Simulation summary

- interstitial C at the interfaces of SiO2 with both polar surfaces of 4H-SiC, 4.5 Å deep in a-SiO2 on C-face 4H-SiC (000-1), interface 2, bonded to 1 O and 1 Si in charge state +2, to 1 O and 2 Si in charge state -2: HSE06 hybrid DFT (remark: one site in one model; includes a wider rearrangement of the stack; not converged with the cell's size; this method missed its lab check) U_eff = E(q+1) + E(q−1) − 2E(q) at q = +1 0.53 eV
- In substituting for P near the pseudomorphic In0.5Ga0.5As/InP(001) interface, 5.2 Å inside the InP layer from interface no. 1, 4-fold In coordination: r2SCAN meta-GGA (remark: one site in one model; the same calculation in HSE06 missed its lab check) U_eff = E(q+1) + E(q−1) − 2E(q) at q = 0 0.31 eV, U_eff = E(q+1) + E(q−1) − 2E(q) at q = -1 0.41 eV
- O vacancy near the interface of a nitrided SiO2 film on Si(001), site in the amorphous SiO2 film, 2.7 Å off interface 1, CN = 2 (Si): HISS (remark: one site in one model; the same calculation in HSE06 missed its lab check) U_eff = E(q+1) + E(q−1) − 2E(q) at q = +1 -0.40 eV